First-principles data

We ran DD-RSH-CAM on a Si-on-N antisite defect (Si_{N}) in beta-silicon nitride (Wyckoff 2c, x = 1/3, y = 2/3, z = 0.25) (remark: further charges may be stable) and found that its emission FWHM at 300 K for hole capture in charge state -1 is 0.64 eV.
When the (103) surface of anti-Ruddlesden–Popper Ca4As2O in I4/mmm (ending in half a plane of Ca over As, from the bulk band edges) is calculated with HSE06, the ionization potential is 2.3 eV.
We ran r²SCAN with HSE06 band edges on F on O's site in Ca2Ta2O7 in C2/m (site 8j at 0.23 0.16 0.21) and found that its emission FWHM at 300 K for hole capture in charge state 0 is 0.75 eV.
When the (10-10) facet of BaNbVO6 in P3 (top layer a half-occupied layer of BaO2, then Nb, from the bulk band edges) is calculated with HSE06, the EA is 3.2 eV.
We ran r²SCAN on a small electron polaron in BaZrF6 (barium hexafluorozirconate) in Cmme and found that its polaron binding energy is 1.44 eV, its energy level below the conduction band minimum is 2.98 eV, its lattice deformation energy is 1.54 eV and its hopping activation energy E_a is 0.42 eV.
We ran DD-RSH-CAM on interstitial Pt (Pt_{i}) in InP (indium phosphide) (remark: further charges may be stable) and found that its free-to-bound emission linewidth at 300 K (electron capture in charge state +1) is 0.25 eV.
When the (0 0 1) facet of tetragonal Rb2KScF6 (top layer KScF4, then F, from the bulk band edges) is calculated with HSE06, the EA is -0.3 eV.
We ran r²SCAN on the (1 1 0) facet of zinc-blende beryllium selenide (top layer BeSe, then BeSe) and found that its lowest empty surface level below the bottom of the conduction band is 0.29 eV and its scalar surface stress ½ Tr f (positive if tensile) is 0.5 N/m.
When a Ga atom occupying a Ti lattice site (Ga_{Ti}) in Ag2TiF6 (silver hexafluorotitanate) in P42/mnm is calculated with r²SCAN with HSE06 band edges (remark: further charges may be stable), the zero-phonon line for electron capture in charge state 0 is 2.46 eV, the reorganization energy for electron capture by the q = 0 defect is 1.03 eV, the average phonon energy for electron capture in charge state 0 is 49 meV, the lower bound on the Huang–Rhys factor S for electron capture in charge state 0 is 21.2, the classical energy barrier to non-radiative electron capture by the defect in charge state 0 is 0.50 eV and the emission maximum assuming radiative electron capture by a center of charge 0 is 1.43 eV.
When the (100) surface of Ca3AlN3 in P21/c (ending in Ca over Ca and N, from the bulk band edges) is calculated with r²SCAN, the ionization potential is 2.5 eV.
We ran HSE06 on a Si atom occupying an As lattice site adjacent to a C atom occupying an As lattice site (Si_{As}–C_{As}) in zinc-blende boron arsenide and found that its binding energy for Fermi energy at the valence band edge (energy cost of separating the pair) is -0.50 eV, its binding energy for Fermi energy at mid-gap (energy cost of separating the pair) is -0.50 eV, its binding energy for Fermi energy at the conduction band edge (energy cost of separating the pair) is -0.50 eV and its binding energy for neutral defects (energy cost of separating the pair) is -0.50 eV.
We ran r²SCAN+rVV10 on the (0001) surface of SbTe in P-3m1 (ending in Te over Sb, Te, Sb, Te and Sb) and found that its outward relaxation of surface Te atoms relative to the slab center is 0.00 Å.
We ran r²SCAN with HSE06 band edges on Ga vacancy in Ga3Al2P3S3 in Pmm2 (site 1a at 0 0 0) and found that its (-2/-3) thermodynamic transition level above the valence band edge is 1.55 eV and its (-2/-3) thermodynamic transition level below the conduction band edge is 1.12 eV.
We ran r²SCAN on a Ti atom occupying a Si lattice site adjacent to a P atom occupying a Si lattice site (Ti_{Si}–P_{Si}) in 4H-silicon carbide in P63mc and found that its (+1/0) thermodynamic transition level above the valence band edge is 2.20 eV.
We ran r²SCAN on the (10-10) facet of Mn2InCr3Se8 in R-3m (top layer a half-occupied layer of Cr2Se4, then Se) and found that its magnetic moment within the atomic spheres of the uppermost Cr atoms is 2.78 μ_B and its magnetic moment within the atomic spheres of the uppermost Mn atoms is 4.13 μ_B.
We ran r²SCAN on the (10-11) facet of D019 WIr3 (top layer WIr, then 2 Ir) and found that its work function is 4.7 eV.
When a small electron polaron in ilmenite-type zinc metatitanate is calculated with r²SCAN, the polaron binding energy is 0.50 eV, the energy level below the conduction band minimum is 1.31 eV, the lattice deformation energy is 0.81 eV and the hopping activation energy E_a is 0.07 eV.
When a S vacancy (V_{S}) in Sc2Se2S in C2/m is calculated with HSE06 (remark: further charges may be stable), the (+2/+1) thermodynamic transition level above the valence band edge is 1.48 eV, the (+2/+1) thermodynamic transition level below the conduction band edge is 0.05 eV, the (+1/0) thermodynamic transition level above the valence band edge is 1.52 eV and the (+1/0) thermodynamic transition level below the conduction band edge is 0.01 eV.
We ran r²SCAN with HSE06 band edges on an Au vacancy (V_{Au}) in Au2(Se2O5)(SeO3)2 in C2/c (Wyckoff 4c, x = 0.25, y = 0.25, z = 0, at equilibrium with the competing phases the host would decompose into) (remark: further charges may be stable) and found that its energy of formation for net charge +3 with the electron chemical potential at the VBM is 2.29 eV, its energy of formation for net charge +2 with the electron chemical potential at the VBM is 1.72 eV, its energy of formation for net charge +1 with the electron chemical potential at the VBM is 2.34 eV, its energy of formation for net charge 0 with the electron chemical potential at the VBM is 3.88 eV, its energy of formation for net charge -1 with the electron chemical potential at the VBM is 5.25 eV and its energy of formation for net charge -2 with the electron chemical potential at the VBM is 7.57 eV.
When In_{i} migration in BN (boron nitride) in F-43m (zinc-blende, 1+ charge state) is calculated with r²SCAN, the 3D migration barrier is 6.35 eV.
We ran r²SCAN on the (0 0 1) facet of Ba2ZnSi2O7 in C2/c (top layer a half-occupied layer of ZnO, then O) and found that its occupied surface-state energy relative to the VBM is 0.25 eV, its lowest empty surface level below the bottom of the conduction band is 0.61 eV and its scalar surface stress ½ Tr f (positive if tensile) is 0.2 N/m.
When an Al vacancy (V_{Al}) in Sr2GaAlSe5 in Cmc21 (growth conditions giving the lowest defect formation energy) is calculated with r²SCAN+rVV10 with HSE06 band edges (remark: further charges may be stable), the defect formation energy with E_F halfway between the VBM and CBM is 1.13 eV.
When the (001) surface of Ti3Sn5S12 in Pm (ending in S over Sn and S, from the bulk band edges) is calculated with r²SCAN+rVV10, the ionization potential is 5.6 eV.
When the (1 0 0) facet of Cd4BeS5 in I-4 (top layer S, then Cd and Cd, from the bulk band edges) is calculated with HSE06, the ionization potential is 7.8 eV.